{"formula": "a-SiO₂ (4.1 OH/nm²)", "case": "reaction O-[C3H9Si]* + LaCp3 → O-La(C5H5)2* + [C3H9Si]C5H5 (LaCp3 = tris(cyclopentadienyl)lanthanum) at a full inhibitor layer of (dimethylamino)trimethylsilane (bound by SiMe3(NMe2) + H* → SiC3H9* + C2H7N; 2.8 per nm²), less one molecule per cell,, lateral cell area 1.45 nm², under 10 Pa of gas", "xc": "transition-state theory on r²SCAN+rVV10", "remark": "not checked against measurements; one patch of a glass that a learned potential made; the slab has a lower form; with estimated vibrations", "log10 of the net rate per site in s⁻¹ at 150 °C, ignoring competing reactions": -27.9, "log10 of the net rate per site in s⁻¹ at 250 °C, ignoring competing reactions": -23.0, "log10 of the net rate per site in s⁻¹ at 350 °C, ignoring competing reactions": -19.7}
{"formula": "bare Cu(111)", "case": "reaction [C2H3O2]* + HfCp2Me2 → Me* + [C2H3O2]Hf(C5H5)2Me* (HfCp2Me2 = bis(cyclopentadienyl)dimethylhafnium) at a full inhibitor layer of acetic acid (bound by AcOH → C2H3O2* + ½ H2; 6.7 per nm²), less one molecule per cell,, 1.48 nm² cell, gas at 10 Pa", "xc": "transition-state theory on r²SCAN+rVV10", "remark": "not checked against measurements; from a constrained structure, not a true saddle; the product can fall back, so it assumes a further step that takes 1 s; with estimated vibrations", "log10 of the net rate per site in s⁻¹ at 150 °C, ignoring competing reactions": -1.4, "log10 of the net rate per site in s⁻¹ at 250 °C, ignoring competing reactions": -1.5, "log10 of the net rate per site in s⁻¹ at 350 °C, ignoring competing reactions": -2.7}
{"formula": "β-Si3N4(0001) with 6.0 Si-H and 6.0 NH per nm²", "case": "reaction Si-H* + MoCl5 → Si-MoCl4* + HCl, 1.50 nm² cell, gas at 10 Pa", "xc": "transition-state theory on HSE06-D3(BJ)//r²SCAN+rVV10", "remark": "r2SCAN+rVV10 missed its lab check on sticking probabilities; an approximate top, which may be no true saddle; includes a rearrangement of the surface; the adsorbed molecule has a nearly broken bond", "log10 of the net rate per site in s⁻¹ at 150 °C, ignoring competing reactions": -9.3, "log10 of the net rate per site in s⁻¹ at 250 °C, ignoring competing reactions": -5.0, "log10 of the net rate per site in s⁻¹ at 350 °C, ignoring competing reactions": -2.5, "log10 of the net rate per site in s⁻¹ at 450 °C, ignoring competing reactions": -2.0}
{"formula": "TiN(100) (clean surface)", "case": "reaction Co(CO)3(NO) → Co(CO)3* + NO*, lateral cell area 1.16 nm², under 10 Pa of gas", "xc": "transition-state theory on r²SCAN+rVV10", "remark": "this method missed its lab check on sticking probabilities; its electronic state is in doubt; the adsorbed molecule has a nearly broken bond; the product can fall back, so it assumes a further step that takes 1 s; the saddle may be that of another motion; with estimated vibrations", "log10 of the net rate per site in s⁻¹ at 150 °C, ignoring competing reactions": -1.8, "log10 of the net rate per site in s⁻¹ at 250 °C, ignoring competing reactions": 1.2, "log10 of the net rate per site in s⁻¹ at 350 °C, ignoring competing reactions": 2.7, "log10 of the net rate per site in s⁻¹ at 450 °C, ignoring competing reactions": 2.6}
{"formula": "clean (0001) surface of ruthenium", "case": "reaction HfCp(NMe2)3 → Hf(C5H5)(NMe2)2* + NMe2* (HfCp(NMe2)3 = (cyclopentadienyl)tris(dimethylamido)hafnium) at a full inhibitor layer of butyltrihydroxysilane (bound by Si(nBu)(OH)3 → SiC4H11O3* + ½ H2; 5.1 per nm²), less one molecule per cell,, lateral cell area 1.57 nm², under 10 Pa of gas", "xc": "transition-state theory on rev-vdW-DF2//r²SCAN+rVV10", "remark": "not checked against measurements; from a constrained structure, not a true saddle; the final products' energy is unknown; the reference layer relaxed to a lower form; with estimated vibrations", "log10 of the net rate per site in s⁻¹ at 150 °C, ignoring competing reactions": -63.4, "log10 of the net rate per site in s⁻¹ at 250 °C, ignoring competing reactions": -52.6, "log10 of the net rate per site in s⁻¹ at 350 °C, ignoring competing reactions": -45.3}
{"formula": "clean (110) surface of molybdenum", "case": "reaction Ta(NtBu)(NMe2)3 → Ta(NtBu)(NMe2)2* + NMe2* (Ta(NtBu)(NMe2)3 = (tert-butylimido)tris(dimethylamido)tantalum) at a full inhibitor layer of aniline (bound by aniline → C6H6N* + ½ H2; 2.6 per nm²), less one molecule per cell,, lateral cell area 1.54 nm², under 10 Pa of gas", "xc": "transition-state theory on rev-vdW-DF2//r²SCAN+rVV10", "remark": "not checked against measurements; from a constrained structure, not a true saddle; its electronic state is in doubt; the product can fall back, so it assumes a further step that takes 1 s; with estimated vibrations", "log10 of the net rate per site in s⁻¹ at 150 °C, ignoring competing reactions": -2.7, "log10 of the net rate per site in s⁻¹ at 250 °C, ignoring competing reactions": -5.7, "log10 of the net rate per site in s⁻¹ at 350 °C, ignoring competing reactions": -7.8}
{"formula": "amorphous MoO₃, OH coverage 4.1 nm⁻² (native MoOx model)", "case": "reaction [C5H5N]* + Ru(tmm)(CO)3 → [C5H5N]Ru(tmm)(CO)2* + CO (Ru(tmm)(CO)3 = tricarbonyl(trimethylenemethane)ruthenium) at a full inhibitor layer of pyridine (bound by pyridine → C5H4N* + H*; 2.0 per nm²), lateral cell area 1.46 nm², under 10 Pa of gas", "xc": "transition-state theory on rev-vdW-DF2//r²SCAN+rVV10", "remark": "not checked against measurements; a structure isn't fully relaxed; from a constrained structure, not a true saddle; one patch of a glass that a learned potential made; with estimated vibrations", "log10 of the net rate per site in s⁻¹ at 150 °C, ignoring competing reactions": -19.9, "log10 of the net rate per site in s⁻¹ at 250 °C, ignoring competing reactions": -16.2, "log10 of the net rate per site in s⁻¹ at 350 °C, ignoring competing reactions": -13.6}
{"formula": "a-HfO₂ (6.7 OH/nm²)", "case": "reaction O-H* + Y(MeCp)3 → O-Y(MeCp)2* + MeCpH (Y(MeCp)3 = tris(methylcyclopentadienyl)yttrium) at a full inhibitor layer of butanethiol (bound by BuSH + OH* → C4H9S* + H2O; 3.3 per nm²), lateral cell area 1.19 nm², under 10 Pa of gas", "xc": "transition-state theory on ωB97M-V//r²SCAN+rVV10", "remark": "not checked against measurements; a spectator ligand has slipped on or left its metal; a surface atom is drawn up, over an unknown barrier; an unconfirmed saddle; crowded by its periodic images; one patch of a glass that a learned potential made; the separated products may be too high; with estimated vibrations", "log10 of the net rate per site in s⁻¹ at 150 °C, ignoring competing reactions": -19.2, "log10 of the net rate per site in s⁻¹ at 250 °C, ignoring competing reactions": -16.2, "log10 of the net rate per site in s⁻¹ at 350 °C, ignoring competing reactions": -14.1}
{"formula": "bare W(110)", "case": "reaction MoOF4 → MoOF4* (between the inhibitors) at a full inhibitor layer of butanethiol (bound by BuSH → C4H9S* + ½ H2; 6.1 per nm²), less one molecule per cell,, 1.48 nm² cell, gas at 10 Pa", "xc": "transition-state theory on r²SCAN+rVV10", "remark": "not checked against measurements; from a constrained structure, not a true saddle; the adsorbed precursor is ionized, so this holds only at about one per cell; the reference layer relaxed to a lower form; the top may be a constrained point on the way into the layer; with estimated vibrations", "log10 of the net rate per site in s⁻¹ at 250 °C, ignoring competing reactions": 4.2, "log10 of the net rate per site in s⁻¹ at 400 °C, ignoring competing reactions": 4.2, "log10 of the net rate per site in s⁻¹ at 550 °C, ignoring competing reactions": 3.8}
{"formula": "NiAl(110) (clean surface)", "case": "reaction [C6H6N]* + Ru(EtCp)2 → EtCp* + [C6H6N]Ru(EtCp) (Ru(EtCp)2 = bis(ethylcyclopentadienyl)ruthenium) at a full inhibitor layer of aniline (bound by aniline → C6H6N* + ½ H2; 4.3 per nm²), less one molecule per cell,, lateral cell area 0.92 nm², under 10 Pa of gas", "xc": "transition-state theory on rev-vdW-DF2//r²SCAN+rVV10", "remark": "not checked against measurements; a higher saddle may lie on the way; a lower path may exist; crowded by its periodic images; from a constrained structure, not a true saddle; with estimated vibrations", "log10 of the net rate per site in s⁻¹ at 150 °C, ignoring competing reactions": -39.2, "log10 of the net rate per site in s⁻¹ at 250 °C, ignoring competing reactions": -31.8, "log10 of the net rate per site in s⁻¹ at 350 °C, ignoring competing reactions": -26.7}
{"formula": "Si(110), with one H on each top Si atom", "case": "reaction Si-H* + GeCl4 → Si-Cl* + GeHCl3, 1.25 nm² cell, gas at 10 Pa", "xc": "transition-state theory on optB88-vdW//r²SCAN+rVV10", "remark": "r2SCAN+rVV10 missed its lab check on sticking probabilities", "log10 of the net rate per site in s⁻¹ at 150 °C, ignoring competing reactions": -14.9, "log10 of the net rate per site in s⁻¹ at 250 °C, ignoring competing reactions": -12.0, "log10 of the net rate per site in s⁻¹ at 350 °C, ignoring competing reactions": -10.0, "log10 of the net rate per site in s⁻¹ at 450 °C, ignoring competing reactions": -8.5}
{"formula": "clean (0001) surface of cobalt", "case": "reaction C2H5O* + H2 → EtOH + H* at a full inhibitor layer of ethanol (bound by EtOH → C2H5O* + ½ H2; 5.4 per nm²), lateral cell area 1.47 nm², under 10 Pa of gas", "xc": "transition-state theory on optB88-vdW//r²SCAN+rVV10", "remark": "r2SCAN+rVV10 missed its lab check on layers' densities and losses; a bond of the adsorbed molecule is much longer than in the gas; the loss may only thin the layer", "log10 of the net rate per site in s⁻¹ at 150 °C, ignoring competing reactions": -4.5, "log10 of the net rate per site in s⁻¹ at 250 °C, ignoring competing reactions": -3.1, "log10 of the net rate per site in s⁻¹ at 350 °C, ignoring competing reactions": -2.1, "log10 of the net rate per site in s⁻¹ at 450 °C, ignoring competing reactions": -1.4}
{"formula": "(0001)-oriented wurtzite ZnO with a hydroxyl-terminated surface carrying 5.6 bridged OH groups/nm²", "case": "reaction [C4H9S]* + Ru(EtCp)2 → EtCp* + [C4H9S]Ru(EtCp) (Ru(EtCp)2 = bis(ethylcyclopentadienyl)ruthenium) at a full inhibitor layer of butanethiol (bound by BuSH + OH* → C4H9S* + H2O; 5.5 per nm²), less one molecule per cell,, lateral cell area 1.44 nm², under 10 Pa of gas", "xc": "transition-state theory on r²SCAN+rVV10", "remark": "not checked against measurements; from a constrained structure, not a true saddle; the final products' energy is unknown; the polar slab has an unscreened field; with estimated vibrations", "log10 of the net rate per site in s⁻¹ at 150 °C, ignoring competing reactions": -58.6, "log10 of the net rate per site in s⁻¹ at 250 °C, ignoring competing reactions": -47.7, "log10 of the net rate per site in s⁻¹ at 350 °C, ignoring competing reactions": -40.3}
{"formula": "disordered RuO2 layer on Ru(0001), with 3.8 OH per nm² (a model of ruthenium's native oxide), carrying the product of O-H* + MoOCl4 → O-MoOCl3* + HCl", "case": "reaction MoOCl3* + H2 → MoHOCl2* + HCl, 1.57 nm² cell, gas at 10 Pa", "xc": "transition-state theory on rev-vdW-DF2//r²SCAN+rVV10", "remark": "not checked against measurements; its electronic state is in doubt; one patch of a glass that a learned potential made", "log10 of the net rate per site in s⁻¹ at 150 °C, ignoring competing reactions": -9.3, "log10 of the net rate per site in s⁻¹ at 250 °C, ignoring competing reactions": -7.1, "log10 of the net rate per site in s⁻¹ at 350 °C, ignoring competing reactions": -5.6, "log10 of the net rate per site in s⁻¹ at 450 °C, ignoring competing reactions": -4.5}
{"formula": "wurtzite-structure (B4) CoO(0001) with 5.7 bridging OH per nm², standing in for the native oxide of cobalt", "case": "reaction Ru(acac)2(CO)2 → RuC12H14O6* (in which the surface's O-H bond parts; Ru(acac)2(CO)2 = bis(acetylacetonato)dicarbonylruthenium), lateral cell area 1.40 nm², under 10 Pa of gas", "xc": "transition-state theory on optB88-vdW//r²SCAN+rVV10", "remark": "r2SCAN+rVV10 missed its lab check on sticking probabilities; a lower, reacted state exists; the product can fall back, so it assumes a further step that takes 1 s; this method nearly closes the oxide's gap", "log10 of the net rate per site in s⁻¹ at 150 °C, ignoring competing reactions": -0.6, "log10 of the net rate per site in s⁻¹ at 250 °C, ignoring competing reactions": -3.0, "log10 of the net rate per site in s⁻¹ at 350 °C, ignoring competing reactions": -5.2, "log10 of the net rate per site in s⁻¹ at 450 °C, ignoring competing reactions": -6.7}
{"formula": "amorphous Al2O3 with 7.2 F per nm²", "case": "reaction Ru(dmbd)(CO)3 → Ru(dmbd)(CO)2* + CO (Ru(dmbd)(CO)3 = tricarbonyl(2,3-dimethylbutadiene)ruthenium), 1.11 nm² cell, gas at 10 Pa", "xc": "transition-state theory on ωB97M-V//r²SCAN+rVV10", "remark": "r2SCAN+rVV10 missed its lab check on sticking probabilities; one patch of a glass that a learned potential made; the slab has a lower form", "log10 of the net rate per site in s⁻¹ at 150 °C, ignoring competing reactions": -4.1, "log10 of the net rate per site in s⁻¹ at 250 °C, ignoring competing reactions": -3.5, "log10 of the net rate per site in s⁻¹ at 350 °C, ignoring competing reactions": -3.1, "log10 of the net rate per site in s⁻¹ at 450 °C, ignoring competing reactions": -2.7}
{"formula": "clean (111) surface of iridium", "case": "reaction C4H9S* → C4H8 + SH* at a full inhibitor layer of butanethiol (bound by BuSH → C4H9S* + ½ H2; 5.7 per nm²), simulation cell cross-section 1.59 nm²", "xc": "transition-state theory on optB88-vdW//r²SCAN+rVV10", "remark": "r2SCAN+rVV10 missed its lab check on layers' densities and losses; a structure isn't fully relaxed; the loss may only thin the layer; with estimated vibrations", "log10 of the net rate per site in s⁻¹ at 150 °C, ignoring competing reactions": -4.5, "log10 of the net rate per site in s⁻¹ at 250 °C, ignoring competing reactions": -1.1, "log10 of the net rate per site in s⁻¹ at 350 °C, ignoring competing reactions": 1.2, "log10 of the net rate per site in s⁻¹ at 450 °C, ignoring competing reactions": 2.8}
{"formula": "Ru(dmpd)2-dosed a-TiO₂, 4.1 OH/nm², i.e. O-H* + Ru(dmpd)2 → O-Ru(dmpd)* + Hdmpd", "case": "reaction Ru(dmpd)* + H2 → RuH(dmpd)* + H* (with that H on an atom that held the fragment), lateral cell area 1.46 nm², under 10 Pa of gas", "xc": "transition-state theory on rev-vdW-DF2//r²SCAN+rVV10", "remark": "not checked against measurements; one patch of a glass that a learned potential made; the precursor's own reaction is doubtful; the product can fall back, so it assumes a further step that takes 1 s", "log10 of the net rate per site in s⁻¹ at 150 °C, ignoring competing reactions": -6.1, "log10 of the net rate per site in s⁻¹ at 250 °C, ignoring competing reactions": -7.0, "log10 of the net rate per site in s⁻¹ at 350 °C, ignoring competing reactions": -7.5, "log10 of the net rate per site in s⁻¹ at 450 °C, ignoring competing reactions": -7.9}
{"formula": "clean (111) surface of platinum", "case": "reaction MoO2Cl2 → MoO2Cl* + Cl* at a full inhibitor layer of pyridine (bound by pyridine → C5H4N* + ½ H2; 4.2 per nm²), less one molecule per cell,, lateral cell area 1.67 nm², under 10 Pa of gas", "xc": "transition-state theory on optB88-vdW//r²SCAN+rVV10", "remark": "not checked against measurements; the product can fall back, so it assumes a further step that takes 1 s; with estimated vibrations", "log10 of the net rate per site in s⁻¹ at 250 °C, ignoring competing reactions": -0.9, "log10 of the net rate per site in s⁻¹ at 400 °C, ignoring competing reactions": -3.5, "log10 of the net rate per site in s⁻¹ at 550 °C, ignoring competing reactions": -5.2}
{"formula": "amorphous WO3 with 4.1 OH per nm² (a model of tungsten's native oxide)", "case": "reaction O-H* + Ru(EtCp)2 → O-Ru(EtCp)* + EtCpH (Ru(EtCp)2 = bis(ethylcyclopentadienyl)ruthenium) at a full inhibitor layer of 3-hexyne (bound by hexyne + H* → C6H11*; 2.7 per nm²), less one molecule per cell,, 1.46 nm² cell, gas at 10 Pa", "xc": "transition-state theory on r²SCAN+rVV10", "remark": "not checked against measurements; from a constrained structure, not a true saddle; one patch of a glass that a learned potential made; the separated products may be too high; with estimated vibrations", "log10 of the net rate per site in s⁻¹ at 150 °C, ignoring competing reactions": -14.7, "log10 of the net rate per site in s⁻¹ at 250 °C, ignoring competing reactions": -11.9, "log10 of the net rate per site in s⁻¹ at 350 °C, ignoring competing reactions": -10.2}
{"formula": "pristine Si–Co–Si trilayer-terminated CoSi₂(111)", "case": "reaction [C5H14NSi]* + Ru(tmm)(CO)3 → [C5H14NSi]Ru(tmm)(CO)2* + CO (Ru(tmm)(CO)3 = tricarbonyl(trimethylenemethane)ruthenium) at a full inhibitor layer of (dimethylamino)trimethylsilane (bound by SiMe3(NMe2) → SiC5H14N* + H*; 2.7 per nm²), lateral cell area 1.10 nm², under 10 Pa of gas", "xc": "transition-state theory on r²SCAN+rVV10", "remark": "not checked against measurements; from a constrained structure, not a true saddle; the final products' energy is unknown; with estimated vibrations", "log10 of the net rate per site in s⁻¹ at 150 °C, ignoring competing reactions": -42.1, "log10 of the net rate per site in s⁻¹ at 250 °C, ignoring competing reactions": -34.6, "log10 of the net rate per site in s⁻¹ at 350 °C, ignoring competing reactions": -29.5}